Simulation summary

Crystal  Symmetry  System  Theory  Result
CoFe  Cmmm  (010) surface, 16.0 Å film  PBEsol  mean distance to the nearest neighbour 2.405 Å; distance between the film's outermost nuclei 14.11 Å; shortest distance between two atoms 2.357 Å
(100) PtCoSi2 surface  Pmn21  t_film = 6.8 Å  PBEsol  density of states within about 0.2 eV of the Fermi level 0.567 states/eV per atom
NiCo2S4  I41/amd  neutral Co-on-Ni antisite, 28-atom cell  PBE  density of states within about 0.4 eV of the Fermi level 0.596 states/eV per atom
(11-20) Al2BAs3 surface  P3m1  t_film = 3.8 Å  PW91  ionization energy 5.36 eV